Computed values

Compound  Case  Functional  Remark  Result
melt-quenched amorphous InGaZnO$_4$ (quench rate 270 K/ps)  Ga atom (bonded to 4 O at 1.84 to 1.87 Å), defect-free, quenched sample 7  LAK on r²SCAN geometries  such values missed their lab check; a learned potential made the glass  ⁷¹Ga quadrupole coupling constant (C_Q) 20.0 MHz
a-In-Ga-O (cation ratio In:Ga = 1:2)  Ga atom (bonded to 4 O; 3.37 Å from the defect) at an O vacancy (charge +2; the missing O was bonded to 2 In and 1 Ga; nearest metals Ga at 2.1 Å, In at 2.4 Å, In at 2.7 Å, Ga at 3.0 Å and Ga at 3.4 Å)  r²SCAN  such values missed their lab check; a learned potential made the glass; the sign means little, as η is near 1  ⁷¹Ga quadrupole coupling constant (C_Q) -11.7 MHz; asymmetry η$_Q$ of the quadrupole coupling tensor 0.95
amorphous In-Ga-Zn oxide (In:Ga:Zn = 1:3:2)  Ga atom (bonded to 4 O at 1.87 Å), defect-free, quenched sample 7  r²SCAN with semicore states  such values missed their lab check; a learned potential made the glass  ⁷¹Ga quadrupole coupling constant (C_Q) 38.3 MHz
amorphous form of Ga$_2$O$_3$  Ga atom (bonded to 5 O at 1.86 to 2.03 Å), defect-free, quenched sample 4  r²SCAN with semicore states  such values missed their lab check; a learned potential made the glass  ⁷¹Ga quadrupole coupling constant (C_Q) 12.4 MHz
amorphous In-Ga-Zn oxide (In:Ga:Zn = 2:2:1)  Ga atom (bonded to 4 O at 1.80 to 1.84 Å), defect-free, quenched sample 4  r²SCAN with semicore states  such values missed their lab check; a learned potential made the glass  ⁷¹Ga quadrupole coupling constant (C_Q) 14.5 MHz
a-Ga-Zn-O (cation ratio Ga:Zn = 1:2)  Ga atom (bonded to 4 O; 3.91 Å from the defect) at an O vacancy (charge 0; the missing O was bonded to 4 Zn; nearest metals Zn at 1.5 Å, Zn at 1.5 Å, Zn at 1.8 Å, Ga at 2.9 Å and Zn at 3.0 Å)  HSE06 on r²SCAN geometries  such values missed their lab check; a learned potential made the glass; the sign means little, as η is near 1  ⁷¹Ga quadrupole coupling constant (C_Q) 9.8 MHz